Relaxed structures from a DFT study of C on N's site at the perfect basal screw dislocation in AlN (P63mc)

They can include metastable forms and reference structures, such as a clean host or a free molecule. Learned potentials proposed many of the starting structures, and made any amorphous part.

The defect in the perfect supercell (Al288CN287, charge +1, net moment 2 μB), relaxed in r2SCAN:
576
Lattice="16.144 -14.9349 0 16.144 14.9349 0 0 0 12.4276" pbc="T T T"
N 17.918 -13.047 0
Al 14.341 -12.458 0
N 14.351 -10.562 0
N 19.73 -10.575 0
Al 12.556 -9.971 0
Al 17.936 -9.97 0
N 12.56 -8.072 0
N 17.939 -8.074 0
N 23.316 -8.071 0
Al 8.975 -7.485 0
Al 14.353 -7.481 0
Al 19.731 -7.477 0
N 8.975 -5.584 0
N 14.355 -5.583 0
N 19.732 -5.581 0
N 25.109 -5.582 0
Al 7.186 -5 0
Al 12.562 -4.994 0
Al 17.939 -4.989 0
Al 23.316 -4.99 0
N 7.184 -3.097 0
N 12.562 -3.095 0
N 17.939 -3.091 0
N 23.315 -3.091 0
N 28.691 -3.096 0
Al 3.575 -2.678 0.001
Al 8.985 -2.509 0
Al 14.356 -2.503 0
Al 19.732 -2.499 0
Al 25.108 -2.503 0
C 3.528 -0.562 -0.001
N 8.988 -0.609 0
N 14.356 -0.603 0
N 19.732 -0.599 0
N 25.109 -0.602 0
N 30.479 -0.607 0
Al 1.644 -0.003 0
Al 7.209 -0.016 0
Al 12.565 -0.016 0
Al 17.939 -0.011 0
Al 23.316 -0.011 0
Al 28.684 -0.015 0
N 7.183 1.88 0
N 12.558 1.884 0
N 17.938 1.891 0
N 23.317 1.89 0
N 28.695 1.884 0
Al 3.577 2.466 0
Al 8.982 2.475 0
Al 14.352 2.475 0
Al 19.731 2.479 0
Al 25.111 2.475 0
N 8.968 4.372 0
N 14.348 4.375 0
N 19.731 4.383 0
N 25.114 4.376 0
Al 7.178 4.97 0
Al 12.554 4.962 0
Al 17.936 4.965 0
Al 23.321 4.963 0
N 12.551 6.862 0
N 17.936 6.872 0
N 23.322 6.866 0
Al 14.344 7.448 0
Al 8.967 7.455 0
Al 19.73 7.451 0
N 14.343 9.349 0
N 19.728 9.372 0
Al 12.547 9.939 0
Al 17.914 9.91 0
N 17.914 11.827 0
Al 14.336 12.426 0
N 15.238 -13.052 1.555
Al 17.025 -12.453 1.564
N 11.661 -10.561 1.554
N 17.04 -10.561 1.554
Al 15.244 -9.969 1.554
Al 20.627 -9.969 1.552
N 9.869 -8.072 1.554
N 15.249 -8.072 1.553
N 20.627 -8.074 1.552
Al 11.664 -7.484 1.554
Al 17.042 -7.48 1.553
Al 22.42 -7.479 1.554
N 6.284 -5.582 1.554
N 11.665 -5.584 1.554
N 17.044 -5.582 1.553
N 22.42 -5.581 1.553
Al 9.874 -4.997 1.554
Al 15.251 -4.992 1.554
Al 20.627 -4.989 1.553
Al 26.004 -4.992 1.554
N 4.494 -3.097 1.56
N 9.873 -3.097 1.554
N 15.251 -3.093 1.554
N 20.627 -3.09 1.553
N 26.003 -3.093 1.554
Al 6.303 -2.515 1.556
Al 11.669 -2.506 1.554
Al 17.044 -2.501 1.554
Al 22.42 -2.5 1.554
Al 27.795 -2.506 1.554
N 0.85 -0.614 1.573
N 6.329 -0.615 1.566
N 11.669 -0.606 1.554
N 17.044 -0.601 1.553
N 22.421 -0.6 1.553
N 27.796 -0.605 1.555
Al 4.592 0.012 1.638
Al 9.882 -0.017 1.556
Al 15.251 -0.013 1.554
Al 20.628 -0.01 1.553
Al 26.003 -0.014 1.554
Al 31.349 -0.015 1.565
N 4.494 1.883 1.554
N 9.869 1.882 1.555
N 15.248 1.888 1.554
N 20.628 1.891 1.553
N 26.007 1.886 1.554
Al 6.301 2.486 1.552
Al 11.664 2.474 1.554
Al 17.041 2.477 1.553
Al 22.421 2.478 1.554
Al 27.799 2.475 1.554
N 6.278 4.374 1.553
N 11.658 4.373 1.554
N 17.04 4.38 1.553
N 22.422 4.38 1.554
Al 9.866 4.965 1.554
Al 15.244 4.962 1.554
Al 20.629 4.966 1.554
Al 26.011 4.963 1.554
N 9.861 6.862 1.553
N 15.242 6.863 1.554
N 20.628 6.873 1.553
Al 17.034 7.445 1.557
Al 22.428 7.447 1.554
Al 11.655 7.452 1.554
N 17.032 9.349 1.558
N 11.654 9.351 1.554
Al 15.233 9.935 1.555
Al 20.637 9.913 1.565
N 15.234 11.835 1.554
Al 17.018 12.422 1.564
N 17.937 -13.056 3.104
Al 14.342 -12.459 3.111
N 14.351 -10.562 3.108
N 19.732 -10.566 3.105
Al 12.556 -9.971 3.108
Al 17.937 -9.968 3.108
N 12.56 -8.073 3.107
N 17.939 -8.073 3.107
N 23.316 -8.072 3.107
Al 8.975 -7.485 3.108
Al 14.353 -7.482 3.108
Al 19.732 -7.479 3.107
N 8.975 -5.584 3.108
N 14.355 -5.583 3.107
N 19.732 -5.582 3.107
N 25.109 -5.583 3.107
Al 7.185 -5 3.112
Al 12.562 -4.995 3.108
Al 17.939 -4.99 3.107
Al 23.316 -4.99 3.107
N 7.183 -3.099 3.11
N 12.562 -3.095 3.108
N 17.939 -3.091 3.107
N 23.315 -3.091 3.107
N 28.692 -3.096 3.108
Al 3.583 -2.516 3.114
Al 8.983 -2.511 3.11
Al 14.356 -2.504 3.107
Al 19.732 -2.5 3.107
Al 25.108 -2.503 3.108
N 3.593 -0.611 3.097
N 8.989 -0.61 3.112
N 14.356 -0.604 3.107
N 19.732 -0.6 3.107
N 25.109 -0.603 3.108
N 30.477 -0.61 3.117
Al 1.783 -0.016 3.102
Al 7.212 -0.016 3.125
Al 12.565 -0.016 3.108
Al 17.939 -0.011 3.107
Al 23.316 -0.012 3.107
Al 28.685 -0.016 3.112
N 7.179 1.881 3.108
N 12.558 1.884 3.108
N 17.938 1.89 3.107
N 23.317 1.889 3.107
N 28.696 1.884 3.108
Al 3.579 2.479 3.116
Al 8.978 2.476 3.109
Al 14.352 2.474 3.107
Al 19.731 2.478 3.107
Al 25.111 2.475 3.107
N 8.967 4.373 3.107
N 14.348 4.375 3.107
N 19.731 4.381 3.106
N 25.114 4.376 3.107
Al 7.176 4.967 3.109
Al 12.554 4.963 3.107
Al 17.936 4.963 3.108
Al 23.321 4.963 3.108
N 12.552 6.862 3.107
N 17.936 6.866 3.108
N 23.322 6.865 3.108
Al 14.344 7.45 3.109
Al 19.729 7.447 3.111
Al 8.966 7.454 3.107
N 14.343 9.35 3.109
N 19.729 9.354 3.11
Al 12.548 9.939 3.108
Al 17.932 9.935 3.11
N 17.937 11.84 3.104
Al 14.337 12.425 3.111
N 15.247 -13.054 4.66
Al 17.037 -12.462 4.662
N 11.661 -10.561 4.661
N 17.043 -10.565 4.66
Al 15.248 -9.971 4.661
Al 20.629 -9.969 4.661
N 9.869 -8.072 4.661
N 15.25 -8.074 4.66
N 20.627 -8.073 4.66
Al 11.664 -7.484 4.661
Al 17.043 -7.48 4.661
Al 22.42 -7.479 4.661
N 6.28 -5.582 4.661
N 11.665 -5.585 4.661
N 17.044 -5.582 4.66
N 22.42 -5.582 4.66
Al 9.874 -4.998 4.662
Al 15.251 -4.992 4.66
Al 20.627 -4.99 4.66
Al 26.004 -4.993 4.661
N 4.487 -3.094 4.659
N 9.873 -3.097 4.662
N 15.251 -3.093 4.66
N 20.627 -3.091 4.66
N 26.004 -3.094 4.661
Al 6.286 -2.511 4.662
Al 11.668 -2.507 4.661
Al 17.044 -2.501 4.66
Al 22.419 -2.501 4.66
Al 27.796 -2.506 4.662
N 0.899 -0.608 4.658
N 6.283 -0.608 4.66
N 11.669 -0.606 4.662
N 17.044 -0.601 4.66
N 22.42 -0.601 4.66
N 27.796 -0.606 4.664
Al 4.494 -0.016 4.673
Al 9.881 -0.017 4.665
Al 15.252 -0.014 4.66
Al 20.627 -0.011 4.66
Al 26.003 -0.014 4.662
Al 31.385 -0.018 4.661
N 4.485 1.878 4.659
N 9.868 1.882 4.662
N 15.248 1.887 4.66
N 20.627 1.89 4.66
N 26.008 1.886 4.661
Al 6.282 2.476 4.661
Al 11.664 2.474 4.661
Al 17.041 2.476 4.661
Al 22.421 2.476 4.66
Al 27.8 2.474 4.662
N 6.277 4.371 4.66
N 11.658 4.373 4.661
N 17.04 4.377 4.661
N 22.422 4.378 4.66
Al 9.865 4.964 4.661
Al 15.245 4.963 4.661
Al 20.629 4.963 4.661
Al 26.011 4.963 4.661
N 9.861 6.862 4.66
N 15.244 6.864 4.661
N 20.629 6.866 4.661
Al 17.036 7.45 4.662
Al 22.425 7.449 4.662
Al 11.655 7.452 4.661
N 11.654 9.351 4.661
N 17.037 9.352 4.661
Al 15.24 9.938 4.661
Al 20.631 9.936 4.664
N 15.245 11.839 4.66
Al 17.035 12.426 4.663
N 17.939 -13.055 6.214
Al 14.348 -12.462 6.214
N 14.353 -10.564 6.214
N 19.733 -10.565 6.214
Al 12.558 -9.972 6.214
Al 17.938 -9.971 6.214
N 12.561 -8.073 6.214
N 17.939 -8.074 6.214
N 23.316 -8.073 6.214
Al 8.973 -7.485 6.214
Al 14.354 -7.482 6.214
Al 19.731 -7.48 6.214
N 8.972 -5.584 6.214
N 14.355 -5.584 6.214
N 19.732 -5.582 6.214
N 25.108 -5.583 6.214
Al 7.181 -4.998 6.214
Al 12.563 -4.995 6.214
Al 17.939 -4.99 6.214
Al 23.316 -4.991 6.214
N 7.179 -3.096 6.214
N 12.563 -3.096 6.214
N 17.939 -3.091 6.214
N 23.315 -3.092 6.214
N 28.696 -3.095 6.214
Al 3.586 -2.514 6.214
Al 8.978 -2.509 6.214
Al 14.356 -2.504 6.214
Al 19.732 -2.5 6.214
Al 25.107 -2.503 6.214
N 3.587 -0.611 6.214
N 8.975 -0.608 6.214
N 14.357 -0.604 6.214
N 19.732 -0.6 6.214
N 25.108 -0.603 6.214
N 30.493 -0.608 6.214
Al 1.789 -0.018 6.214
Al 7.186 -0.017 6.214
Al 12.566 -0.015 6.214
Al 17.939 -0.012 6.214
Al 23.315 -0.012 6.214
Al 28.695 -0.017 6.214
N 7.176 1.88 6.214
N 12.559 1.884 6.214
N 17.938 1.889 6.214
N 23.317 1.888 6.214
N 28.7 1.883 6.214
Al 3.586 2.475 6.214
Al 8.973 2.474 6.214
Al 14.352 2.475 6.214
Al 19.731 2.477 6.214
Al 25.111 2.475 6.214
N 8.967 4.372 6.214
N 14.349 4.375 6.214
N 19.731 4.378 6.214
N 25.113 4.375 6.214
Al 7.175 4.965 6.214
Al 12.555 4.963 6.214
Al 17.937 4.963 6.214
Al 23.321 4.963 6.214
N 12.553 6.863 6.214
N 17.937 6.866 6.214
N 23.321 6.865 6.214
Al 19.73 7.45 6.214
Al 8.965 7.454 6.214
Al 14.345 7.451 6.214
N 14.346 9.351 6.214
N 19.73 9.354 6.214
Al 12.55 9.94 6.214
Al 17.934 9.937 6.214
N 17.937 11.839 6.214
Al 14.344 12.427 6.214
N 15.247 -13.054 7.768
Al 17.037 -12.462 7.765
N 11.661 -10.561 7.767
N 17.043 -10.565 7.768
Al 15.248 -9.971 7.767
Al 20.629 -9.969 7.766
N 9.869 -8.072 7.767
N 15.25 -8.073 7.767
N 20.627 -8.073 7.768
Al 11.664 -7.484 7.767
Al 17.043 -7.48 7.767
Al 22.42 -7.479 7.767
N 6.279 -5.582 7.767
N 11.665 -5.585 7.767
N 17.044 -5.582 7.767
N 22.42 -5.582 7.767
Al 9.874 -4.998 7.766
Al 15.251 -4.992 7.767
Al 20.627 -4.99 7.767
Al 26.004 -4.993 7.767
N 4.487 -3.094 7.769
N 9.873 -3.097 7.766
N 15.251 -3.093 7.767
N 20.627 -3.091 7.767
N 26.004 -3.094 7.767
Al 6.285 -2.511 7.766
Al 11.668 -2.507 7.766
Al 17.044 -2.501 7.767
Al 22.419 -2.501 7.767
Al 27.796 -2.506 7.766
N 0.899 -0.608 7.77
N 6.283 -0.608 7.768
N 11.669 -0.606 7.766
N 17.044 -0.601 7.768
N 22.42 -0.601 7.768
N 27.796 -0.606 7.764
Al 4.494 -0.016 7.755
Al 9.881 -0.017 7.763
Al 15.252 -0.014 7.767
Al 20.627 -0.011 7.767
Al 26.003 -0.014 7.766
Al 31.385 -0.018 7.766
N 4.485 1.878 7.769
N 9.868 1.882 7.766
N 15.248 1.887 7.767
N 20.628 1.89 7.768
N 26.008 1.886 7.767
Al 6.282 2.476 7.766
Al 11.664 2.474 7.766
Al 17.041 2.476 7.767
Al 22.421 2.476 7.767
Al 27.8 2.474 7.766
N 6.277 4.371 7.768
N 11.658 4.373 7.767
N 17.04 4.377 7.767
N 22.422 4.378 7.767
Al 9.865 4.964 7.766
Al 15.245 4.963 7.767
Al 20.629 4.963 7.767
Al 26.011 4.963 7.767
N 9.861 6.862 7.767
N 15.244 6.864 7.767
N 20.629 6.866 7.767
Al 17.036 7.45 7.766
Al 22.425 7.45 7.766
Al 11.655 7.452 7.767
N 11.654 9.351 7.766
N 17.038 9.353 7.767
Al 15.24 9.938 7.767
Al 20.631 9.936 7.764
N 15.245 11.839 7.768
Al 17.035 12.426 7.765
N 17.937 -13.056 9.324
Al 14.342 -12.459 9.317
N 14.351 -10.562 9.32
N 19.732 -10.565 9.322
Al 12.556 -9.971 9.32
Al 17.937 -9.968 9.319
N 12.56 -8.073 9.32
N 17.939 -8.073 9.321
N 23.316 -8.072 9.321
Al 8.974 -7.485 9.32
Al 14.353 -7.482 9.32
Al 19.732 -7.479 9.321
N 8.974 -5.584 9.32
N 14.355 -5.583 9.32
N 19.732 -5.582 9.321
N 25.109 -5.583 9.321
Al 7.185 -5 9.316
Al 12.562 -4.995 9.32
Al 17.939 -4.99 9.321
Al 23.316 -4.99 9.32
N 7.183 -3.098 9.318
N 12.562 -3.095 9.32
N 17.939 -3.091 9.321
N 23.315 -3.091 9.321
N 28.692 -3.096 9.32
Al 3.583 -2.515 9.315
Al 8.982 -2.511 9.318
Al 14.356 -2.504 9.32
Al 19.732 -2.5 9.321
Al 25.108 -2.503 9.32
N 3.593 -0.61 9.331
N 8.989 -0.61 9.316
N 14.356 -0.604 9.32
N 19.732 -0.6 9.321
N 25.109 -0.603 9.32
N 30.477 -0.61 9.311
Al 1.784 -0.016 9.326
Al 7.212 -0.016 9.302
Al 12.565 -0.016 9.32
Al 17.939 -0.011 9.321
Al 23.316 -0.012 9.32
Al 28.685 -0.016 9.316
N 7.18 1.882 9.32
N 12.558 1.884 9.32
N 17.938 1.89 9.321
N 23.317 1.889 9.321
N 28.696 1.884 9.32
Al 3.58 2.479 9.312
Al 8.978 2.476 9.319
Al 14.352 2.474 9.32
Al 19.731 2.478 9.321
Al 25.111 2.475 9.32
N 8.967 4.373 9.321
N 14.348 4.375 9.32
N 19.731 4.381 9.321
N 25.114 4.376 9.32
Al 7.176 4.967 9.318
Al 12.555 4.963 9.32
Al 17.936 4.963 9.32
Al 23.321 4.963 9.32
N 12.552 6.862 9.32
N 17.936 6.866 9.32
N 23.322 6.865 9.32
Al 14.344 7.45 9.319
Al 19.729 7.447 9.317
Al 8.966 7.454 9.32
N 14.343 9.35 9.319
N 19.729 9.354 9.319
Al 12.548 9.939 9.32
Al 17.932 9.935 9.318
N 17.937 11.841 9.323
Al 14.337 12.425 9.317
Al 4.592 0.014 10.79
N 15.238 -13.052 10.873
Al 17.025 -12.453 10.864
N 11.661 -10.561 10.874
N 17.04 -10.561 10.873
Al 15.244 -9.968 10.874
Al 20.628 -9.969 10.876
N 9.869 -8.072 10.874
N 15.249 -8.072 10.874
N 20.627 -8.074 10.875
Al 11.664 -7.484 10.874
Al 17.042 -7.48 10.874
Al 22.42 -7.479 10.874
N 6.284 -5.582 10.874
N 11.665 -5.584 10.874
N 17.044 -5.582 10.874
N 22.42 -5.581 10.874
Al 9.874 -4.997 10.873
Al 15.251 -4.992 10.874
Al 20.628 -4.989 10.874
Al 26.004 -4.992 10.874
N 4.494 -3.096 10.869
N 9.873 -3.097 10.873
N 15.251 -3.093 10.874
N 20.627 -3.09 10.874
N 26.003 -3.093 10.874
Al 6.303 -2.514 10.872
Al 11.669 -2.506 10.873
Al 17.044 -2.501 10.874
Al 22.42 -2.5 10.874
Al 27.795 -2.506 10.873
N 0.85 -0.615 10.854
N 6.329 -0.614 10.862
N 11.669 -0.606 10.873
N 17.044 -0.601 10.874
N 22.421 -0.6 10.874
N 27.796 -0.605 10.872
Al 9.882 -0.017 10.872
Al 15.251 -0.013 10.874
Al 20.628 -0.01 10.874
Al 26.003 -0.014 10.873
Al 31.349 -0.015 10.862
N 4.494 1.884 10.873
N 9.869 1.882 10.873
N 15.248 1.888 10.874
N 20.628 1.891 10.874
N 26.007 1.886 10.874
Al 6.301 2.486 10.876
Al 11.665 2.474 10.873
Al 17.041 2.477 10.874
Al 22.421 2.478 10.874
Al 27.799 2.475 10.873
N 6.278 4.374 10.875
N 11.658 4.373 10.874
N 17.04 4.38 10.875
N 22.422 4.38 10.874
Al 9.866 4.965 10.874
Al 15.244 4.962 10.874
Al 20.629 4.966 10.874
Al 26.011 4.963 10.874
N 9.861 6.862 10.874
N 15.242 6.863 10.874
N 20.628 6.873 10.875
Al 17.034 7.445 10.871
Al 22.428 7.447 10.873
Al 11.655 7.452 10.874
N 17.032 9.349 10.87
N 11.654 9.351 10.874
Al 15.233 9.935 10.873
Al 20.637 9.913 10.863
N 15.234 11.835 10.873
Al 17.018 12.422 10.864
